First-principles data

At the DFT-r2SCAN level, Ni5 Pt1 (#65) shows an average QTAIM atomic volume of Ni of 10.4 Å^3 and an average QTAIM atomic volume of Pt of 16.5 Å^3. According to DFT-r2SCAN, Mg2 Zr1 (#63) has a n(Zr 4d) per atom summed over filled states of 3.5 and a barycentre of the filled part of the Zr 4d band referenced to the Fermi energy of -1.39 eV. According to DFT-r2SCAN, Al4 Gd2 Ge2 Pt1 (#139) has a size of the Al NMR quadrupolar coupling CQ of 13.1 MHz, a highest Al NQR frequency of 3.66 MHz, a Vzz(Ge) of -0.53 ×10²¹ V/m², an asymmetry parameter of the electric field gradient at Ge of 0.07, a size of the Ge NMR quadrupolar coupling CQ of 2.50 MHz and a highest Ge NQR frequency of 0.417 MHz. At the DFT-r2SCAN level, CaLaAgAl (F-43m) shows a L* value of 81, a redness (a*) of -7, a CIE 1976 b* coordinate of 1 and a chroma in the CIE L*a*b* colour space of 7.